Calculated properties

As₂Se₃ (space group C2/m), palladium replacing arsenic (6-fold site), site fraction 1/12 / rVV10 (remark: doubtful: the moment doesn't fit the electron count, so bands are partly filled on this k-mesh) / total spin magnetic moment of the cell: 0.667 μB / largest atomic spin magnetic moment: 0.205 μB
SnAl₄O₇ (space group Pmn2₁), gold replacing tin, site fraction 1/4 / vdW-DF-cx / total spin magnetic moment of the cell: 1 μB / largest atomic spin magnetic moment: 0.433 μB
Y₂V₂O₇ (space group C2/m), chlorine replacing oxygen (site 3 of 3), site fraction 1/21 / TASK / total spin magnetic moment of the cell: 7 μB / largest atomic spin magnetic moment: 1.713 μB
Ga2Te5 (space group I4/m), Cr substituting for Te (4-fold site), 1 in 20 / r²SCAN / total spin magnetic moment of the cell: 4.001 μB / largest atomic spin magnetic moment: 3.917 μB
Ni₂SiO₄ (space group Fd3̄m), gold replacing nickel, site fraction 1/16 / GGA-PBEsol (remark: doubtful: the cell isn't fully relaxed) / total spin magnetic moment of the cell: 29 μB / largest atomic spin magnetic moment: 1.576 μB
Rb₂KMnF₆ (space group I4/m), neutral vacancy on the fluorine sublattice (6-fold site), simulation box of 30 atoms / GGA-PBEsol / total spin magnetic moment of the cell: 13 μB / largest atomic spin magnetic moment: 3.744 μB
MgV₂P₂O₁₀ (space group C2/m), iron replacing vanadium, site fraction 1/6 / r2SCAN+rVV10 / total spin magnetic moment of the cell: 9 μB / largest atomic spin magnetic moment: 3.290 μB
NaMoTl₂F₆ (space group Fm3̄m), zinc replacing thallium, site fraction 1/8 / r²SCAN / total spin magnetic moment of the cell: 11 μB / largest atomic spin magnetic moment: 2.354 μB
chalcopyrite CuBSe₂, iron replacing boron, site fraction 1/10 / r2SCAN+rVV10 / total spin magnetic moment of the cell: 5 μB / largest atomic spin magnetic moment: 3.489 μB
cubic Gd₂O₃, potassium replacing gadolinium (site 1 of 2), site fraction 1/16 / GGA-PBEsol / total spin magnetic moment of the cell: 103 μB / largest atomic spin magnetic moment: 6.810 μB
Hf2ZrS4Se2, neutral Se vacancy (next to 1 Hf and 2 Zr) in a sheet, 27-atom cell / GGA-PBEsol (remark: doubtful: the moment doesn't fit the electron count, so bands are partly filled on this k-mesh) / total spin magnetic moment of the cell: 1.5 μB / largest atomic spin magnetic moment: 0.241 μB
MgCd₄Te₅ (space group R3m), bismuth replacing tellurium (site 4 of 5), site fraction 1/20 / HSE (remark: doubtful: a missing or small moment may come from starting with too little spin, or none) / total spin magnetic moment of the cell: 0.000 μB / largest atomic spin magnetic moment: 0.000 μB
YbBO3 (space group R-3c), Si substituting for B, 1 in 8 / GGA-PBEsol (remark: 4f levels left out; 4f moments left out) / total spin magnetic moment of the cell: 1 μB / largest atomic spin magnetic moment: 0.251 μB
ScIn2AlO6 (space group C2/m), Mn substituting for Sc, 1 in 4 / r²SCAN / total spin magnetic moment of the cell: 4 μB / largest atomic spin magnetic moment: 3.470 μB
InAlP₂ (space group Pm), lead replacing indium (site 3 of 3), site fraction 1/6 / HSE (remark: doubtful) / total spin magnetic moment of the cell: 0.000 μB / largest atomic spin magnetic moment: 0.000 μB
2H-SiC (space group P6₃mc), iridium replacing silicon, Ir doping level: 6.25% / LMBJ / total spin magnetic moment of the cell: 1 μB / largest atomic spin magnetic moment: 0.416 μB